Task: estimate the r2SCAN result for Sc3N2S in P-3m1.
Answer: ρ_calc 4.06 g/cc, energy relative to competing phases 29 meV atom⁻¹, cohesive energy per atom 6.23 eV/atom and N(E_F) 0.20 per eV per atom

Q: What does r2SCAN+rVV10 give for CrSCl in Pmmn?
A: The ρ_calc is 3.32 g/cc, the energy relative to competing phases is 0 meV atom⁻¹ and the cohesive energy per atom is 4.01 eV/atom.

Q: What does r2SCAN+rVV10 give for Sr4Nb3O9 in Immm?
A: The ρ_calc is 5.56 g/cc, the energy relative to competing phases is 85 meV atom⁻¹, the cohesive energy per atom is 6.31 eV/atom and the N(E_F) is 0.28 per eV per atom.

Q: What does r2SCAN+rVV10 give for RaPoO3 in Imma?
A: The ρ_calc is 9.26 g/cc, the energy relative to competing phases is -51 meV atom⁻¹, the cohesive energy per atom is 4.52 eV/atom and the N(E_F) is 0.00 per eV per atom.

Task: estimate the r2SCAN+rVV10 result for Na2Pt3Se4 in Fmmm.
Answer: ρ_calc 7.76 g/cc, cohesive energy per atom 4.07 eV/atom and N(E_F) 0.047 per eV per atom

Task: estimate the r2SCAN+rVV10 result for Ra2SrCl6 in Immm.
Answer: ρ_calc 4.27 g/cc, energy relative to competing phases 28 meV atom⁻¹ and cohesive energy per atom 4.39 eV/atom

Task: estimate the r2SCAN result for TlAg5Te4 in I-4m2 (no spin).
Answer: ρ_calc 7.48 g/cc, cohesive energy per atom 2.65 eV/atom and N(E_F) 0.471 per eV per atom

Task: estimate the LDA result for NaYGe2N4 in I-4.
Answer: ρ_calc 5.32 g/cc